DFT results

A neutral Ti vacancy (site 2 of 2) in Ti4InC2Sb (space group P-6m2) (32-atom cell) was studied in r²SCAN, where its electronic DOS in a window of about ±0.4 eV centered on the Fermi energy equals 0.501 states/eV per atom.
Within DFT-LDA, lead substituting for indium (Pb_{In}) (next to 4 As and 2 P) in In3P2As (space group I4/mmm, tetragonal) (6.67% Pb) is found to have an electronic DOS in a window of about ±0.4 eV centered on the Fermi energy of 0.505 states/eV per atom.
CuRu (space group P4/mmm) was studied in DFT-LDA, where its electronic DOS in a window of about ±0.4 eV centered on the Fermi energy equals 1.253 states/eV per atom.
Within r²SCAN, SnGe2Si5 (space group P3m1, trigonal) is found to have an electronic DOS in a window of about ±0.4 eV centered on the Fermi energy of 0.089 states/eV per atom.
Within DFT-LDA, the neutral zirconium self-interstitial (Zr_{i}) in ZrCl3 (space group P63/mcm, hexagonal) (24-atom cell) is found to have an electronic DOS in a window of about ±0.4 eV centered on the Fermi energy of 0.502 states/eV per atom.
Within GGA-PBEsol, B2NAs (space group Pm, monoclinic) is found to have an electronic DOS in a window of about ±0.4 eV centered on the Fermi energy of 0.139 states/eV per atom.
Within GGA-PBE, hafnium substituting for niobium (Hf_{Nb}) (site 2 of 3) in Nb4AsP3 (space group C2, monoclinic) (6.25% Hf) is found to have an electronic DOS in a window of about ±0.4 eV centered on the Fermi energy of 0.318 states/eV per atom.
The neutral silicon vacancy (V_{Si}) in Si4Sn3Ge (space group P-43m, cubic) (32-atom cell) was studied in DFT-LDA, where its electronic DOS in a window of about ±0.4 eV centered on the Fermi energy equals 0.209 states/eV per atom.